{"compound": "ordered Sn0.5Ge0.5S", "space_group": "R-3m, #166", "method": "MACE-MPA-0 (machine-learned potential)", "elastic tensor component C44 [GPa]": 41.22, "Hill-averaged Poisson ratio": 0.325, "longitudinal acoustic velocity (polycrystalline average) [km/s]": 4.602, "speed of sound (shear waves, polycrystal) [km/s]": 2.345, "elastic Debye temperature θD [K]": 276.8}
{"compound": "Cr3Fe3Sn2", "space_group": "P-6m2, #187", "method": "MACE-MPA-0 (machine-learned potential)", "elastic tensor component C44 [GPa]": 39.64, "Hill-averaged Poisson ratio": 0.292, "longitudinal acoustic velocity (polycrystalline average) [km/s]": 4.660, "speed of sound (shear waves, polycrystal) [km/s]": 2.526, "elastic Debye temperature θD [K]": 347.2}
{"compound": "InSbSe2Te", "space_group": "R3m", "method": "PBE+D3(BJ)", "elastic tensor component C44 [GPa]": 9.42}
{"compound": "C4NbTi3", "space_group": "R-3m, #166", "method": "GFN1-xTB (tight binding)", "elastic tensor component C44 [GPa]": 159.0}
{"compound": "ordered MgSn0.5Ge0.5O3", "space_group": "R3, #146", "method": "SevenNet-l3i5 (machine-learned potential)", "elastic tensor component C44 [GPa]": 89.32, "Hill-averaged Poisson ratio": 0.270, "longitudinal acoustic velocity (polycrystalline average) [km/s]": 7.477, "speed of sound (shear waves, polycrystal) [km/s]": 4.194, "elastic Debye temperature θD [K]": 630.0}
{"compound": "CGeSnTi", "space_group": "P3m1, #156", "method": "PET-OMAD-S (machine-learned potential)", "elastic tensor component C44 [GPa]": 26.37, "Hill-averaged Poisson ratio": 0.356, "longitudinal acoustic velocity (polycrystalline average) [km/s]": 4.720, "speed of sound (shear waves, polycrystal) [km/s]": 2.229, "elastic Debye temperature θD [K]": 284.0}
{"compound": "S", "space_group": "P3121, #152", "method": "PET-OMAD-S+D3(BJ) (machine-learned potential)", "remark": "doubtful: it relaxed to a cell whose proportions differ from the given one's by over 8%", "elastic tensor component C44 [GPa]": 26.99, "Hill-averaged Poisson ratio": 0.307, "experiment": "S (amorphous, glassy): Poisson's ratio 0.379 (273 K)"}
{"compound": "In7N8Y", "space_group": "P4/mmm, #123", "method": "PET-OMat-S (machine-learned potential)", "elastic tensor component C44 [GPa]": 115.1}